Computed values

r²SCAN+rVV10 gives C$_{14}$H$_{17}$N$_5$OS$_2$Zn [P$\bar{1}$] an energy separation between the two highest valence bands of 0.00 eV. r2SCAN meta-GGA predicts that CaTi(PO$_4$)$_2$ [C2/c] has an energy separation between the two highest valence bands of 0.00 eV. r²SCAN+rVV10 predicts that BaLaAuTe3 [P21/m] has an energy separation between the two highest valence bands of 0.28 eV. r2SCAN meta-GGA predicts that Li4AgCl5 [P3m1] has an energy separation between the two highest valence bands of 0.00 eV. r2SCAN meta-GGA gives Lu$_3$BiO$_3$ [C2/m] an energy separation between the two highest valence bands of 0.13 eV. r2SCAN meta-GGA predicts that CsP$_3$O$_8$ [P$\bar{3}$] has an energy separation between the two highest valence bands of 0.00 eV. r2SCAN meta-GGA gives KAsTeO6 [P312] an energy separation between the two highest valence bands of 0.01 eV. r²SCAN+rVV10 gives ordered Rb$_{0.8}$Li$_{0.2}$I [R$\bar{3}$m] an energy separation between the two highest valence bands of 0.06 eV. r²SCAN+rVV10 predicts that KSrLaCl$_6$ [P$\bar{3}$1c] has an energy separation between the two highest valence bands of 0.00 eV. r²SCAN+rVV10 gives SrSn$_3$Br$_8$ [R$\bar{3}$m] an energy separation between the two highest valence bands of 0.11 eV. r2SCAN meta-GGA gives Bi$_6$ScNb$_3$O$_{18}$ [P1] an energy separation between the two highest valence bands of 0.01 eV. r2SCAN meta-GGA gives KGaOS [Pmc2$_1$] an energy separation between the two highest valence bands of 0.20 eV. r2SCAN meta-GGA gives Ca2NiC4 [Ibam] an energy separation between the two highest valence bands of 0.00 eV. r²SCAN+rVV10 gives K2Ca2US6 [C2/m] an energy separation between the two highest valence bands of 0.21 eV. r2SCAN meta-GGA gives CaAl2As2 [R-3m] an energy separation between the two highest valence bands of 1.41 eV. r2SCAN meta-GGA gives CdPd$_2$(PO$_4$)$_2$ [Fddd] an energy separation between the two highest valence bands of 0.00 eV. r2SCAN meta-GGA gives KGaSiO$_4$ [P31c] an energy separation between the two highest valence bands of 0.00 eV. r2SCAN meta-GGA gives BeSnAsP [Cc] an energy separation between the two highest valence bands of 0.02 eV. r²SCAN+rVV10 gives K$_2$ZrI$_4$Cl$_2$ [C2/m] an energy separation between the two highest valence bands of 0.23 eV. r2SCAN meta-GGA predicts that Li4HP5O15 [P-1] has an energy separation between the two highest valence bands of 0.00 eV. r2SCAN meta-GGA predicts that Na$_2$HgThS$_4$ [P2/m] has an energy separation between the two highest valence bands of 0.55 eV. r²SCAN+rVV10 gives RbTlGa$_2$Cl$_8$ [R$\bar{3}$] an energy separation between the two highest valence bands of 0.16 eV. r2SCAN meta-GGA gives La2ScRhO6 [P21/c] an energy separation between the two highest valence bands of 0.00 eV. r2SCAN meta-GGA gives SiO2 [P-1] an energy separation between the two highest valence bands of 0.01 eV.